{"formula": "Ba₃Si₆O₁₂N₂", "sg": "P3̄", "xc": "r²SCAN", "strongest IR peak position [cm⁻¹]": 905, "IR intensity of the most intense mode [km/mol]": 6804, "combined IR intensity of all vibrational modes [km/mol]": 17237, "ωLO,max [cm⁻¹]": 1129}